Simulation summary

CaZnO2 in P3m1, biaxial ε_∥ = +2%, (0001) plane by DFT (PBEsol) => strain energy 7.381 meV per atom, average in-plane normal stress (+ tensile, − compressive) 5.238 GPa
ordered In0.75Ga0.25Se in P3m1, biaxial ε_∥ = +0.5%, (11-20) plane by MACE-MPA-0+D3(BJ) (machine-learned potential) => strain energy 0.272 meV per atom, average in-plane normal stress (+ tensile, − compressive) 0.296 GPa
wurtzite AlP in P63mc, +3% uniaxial strain along [1-100], other dimensions held by DFT (PBEsol) => strain energy 8.373 meV per atom, uniaxial stress (tension positive) 4.232 GPa
RbAuC2N2 in R-3, biaxial ε_∥ = +0.8%, (0001) plane by DFT (PBE) => strain energy 0.001 meV per atom, average in-plane normal stress (+ tensile, − compressive) 0.063 GPa
ordered Ba0.5Sr0.5Hf0.5Ti0.5O3 in Cm, [001] axis strained uniaxially by -1% by DFT (PBE) (remark: doubtful: the reference from which the result counts may be unsound) => strain energy 1.141 meV per atom
ZnTe in F-43m, +2.4% biaxial strain in the (001) plane, other dimensions held by revPBE+D3(BJ) => strain energy 9.583 meV per atom, average in-plane normal stress (+ tensile, − compressive) 2.442 GPa
ordered Sc0.25In0.75N in P3m1, biaxial ε_∥ = -0.8%, (0001) plane by DFT (PBEsol) => strain energy 1.598 meV per atom, average in-plane normal stress (+ tensile, − compressive) -1.936 GPa
MgZn5O6 in Cm, biaxial ε_∥ = +1.6%, (001) plane by rigid-ion Morse (force field) => strain energy 2.947 meV per atom, average in-plane normal stress (+ tensile, − compressive) 2.383 GPa
PbBe2Ge2 in P4/nmm, [100] axis strained uniaxially by +1.5% by DFT (PBEsol) => strain energy 0.979 meV per atom, uniaxial stress (tension positive) 0.803 GPa
cubic barium titanate in Pm-3m, biaxial ε_∥ = -2%, (111) plane by rigid-ion Morse (force field) => strain energy 12.79 meV per atom, average in-plane normal stress (+ tensile, − compressive) -8.295 GPa
Mo4S5Se3 in P3m1, +2.4% biaxial strain in the (0001) plane, other dimensions held by PET-OMat-S+D3(BJ) (machine-learned potential) => strain energy 15.80 meV per atom, average in-plane normal stress (+ tensile, − compressive) 5.577 GPa
CdB2ZrO6 in R-3, +1% biaxial strain in the (0001) plane by MACE-MPA-0 (machine-learned potential) => strain energy 1.818 meV per atom, average in-plane normal stress (+ tensile, − compressive) 2.536 GPa
rhombohedral BiFeO3 in R3c, +2.25% biaxial strain in the (0001) plane by SevenNet-l3i5 (machine-learned potential) => strain energy 10.70 meV per atom, average in-plane normal stress (+ tensile, − compressive) 5.796 GPa
CoPd in Pmmn, biaxially strained by +1.5% in the (010) plane, cell otherwise fixed by MEAM (force field) (remark: doubtful: it relaxed to a cell whose proportions differ from the given one's by over 8%) => strain energy 10.96 meV per atom, average in-plane normal stress (+ tensile, − compressive) 8.560 GPa
ordered Ge0.6Si0.4 in R-3m, biaxial ε_∥ = -2.4%, (0001) plane by DFT (PBEsol) => strain energy 15.76 meV per atom, average in-plane normal stress (+ tensile, − compressive) -4.975 GPa
Ga5AlAs6 in Cm, +1.6% [001] uniaxial strain, lateral dimensions fixed by GFN1-xTB (tight binding) => strain energy 1.767 meV per atom, uniaxial stress (tension positive) 1.511 GPa
IrGe in Pnma, biaxial ε_∥ = +0.5%, (001) plane by PET-OMat-S (machine-learned potential) => strain energy 0.679 meV per atom, average in-plane normal stress (+ tensile, − compressive) 1.346 GPa
ordered W2Ga0.5Al0.5C in P-6m2, [0001] axis strained uniaxially by -1% by CHGNet 0.3.0 (machine-learned potential) => strain energy 0.290 meV per atom, uniaxial stress (tension positive) -0.676 GPa
GdN in Fm-3m, -4.5% biaxial strain in the (001) plane, other dimensions held by PET-OMat-S (machine-learned potential) => strain energy 81.90 meV per atom, average in-plane normal stress (+ tensile, − compressive) -21.39 GPa
sodium molybdate (Na2MoO4) in Fd-3m, +1% [001] uniaxial strain, lateral dimensions fixed by LAK => strain energy 0.527 meV per atom, uniaxial stress (tension positive) 1.242 GPa
Al3PAs2 in I-4m2, [100] axis strained uniaxially by +1.5% by PET-MAD-S 1.6+D3(BJ) (machine-learned potential) => strain energy 1.599 meV per atom, uniaxial stress (tension positive) 1.598 GPa
MgCu2-type BaPd2, biaxially strained by +2.4% in the (001) plane, cell otherwise fixed by PET-MAD-S 1.6 (machine-learned potential) => strain energy 12.76 meV per atom, average in-plane normal stress (+ tensile, − compressive) 3.846 GPa
HfPtSe4 in P2/m, biaxial ε_∥ = +1.2%, (100) plane by SevenNet-0+D3(BJ) (machine-learned potential) => strain energy 1.579 meV per atom, average in-plane normal stress (+ tensile, − compressive) 0.966 GPa
ZrHfSiO6 in P2, [010] axis strained uniaxially by +4.5% by DFT (PBEsol) => strain energy 5.970 meV per atom, uniaxial stress (tension positive) 2.209 GPa
R-niobium pentoxide in C2/m, [100] axis strained uniaxially by +2% by PET-OMat-S (machine-learned potential) => strain energy 2.929 meV per atom, uniaxial stress (tension positive) 3.235 GPa
NiWO4 in P2/c, +1.5% uniaxial strain along [001] by PET-OMat-S (machine-learned potential) => strain energy 1.815 meV per atom, uniaxial stress (tension positive) 3.430 GPa
Ga2AlN3 in P3m1, -0.5% biaxial strain in the (0001) plane by MACE-MPA-0 (machine-learned potential) => strain energy 0.717 meV per atom, average in-plane normal stress (+ tensile, − compressive) -2.040 GPa
MnCoP in Pnma, biaxially strained by -2.25% in the (001) plane, cell otherwise fixed by MACE-MPA-0 (machine-learned potential) => strain energy 11.55 meV per atom, average in-plane normal stress (+ tensile, − compressive) -7.538 GPa
Fe5NiO8 in R-3m, biaxially strained by +1% in the (0001) plane, cell otherwise fixed by PET-OMat-S (machine-learned potential) (remark: not the ground state) => strain energy 2.353 meV per atom, average in-plane normal stress (+ tensile, − compressive) 3.389 GPa
titanium dioxide (TiO2) in Pnma, biaxial ε_∥ = +3%, (010) plane by DFT (PBEsol) => strain energy 18.05 meV per atom, average in-plane normal stress (+ tensile, − compressive) 5.891 GPa
YLuO3 in P3m1, biaxial ε_∥ = -2%, (0001) plane by PET-OMAD-S (machine-learned potential) => strain energy 2.796 meV per atom, average in-plane normal stress (+ tensile, − compressive) -1.765 GPa
MnFe2Pd3 in P4/mmm, +4.5% [001]/[100] shear strain by PET-OMat-S (machine-learned potential) => strain energy 7.883 meV per atom, τ_shear 3.942 GPa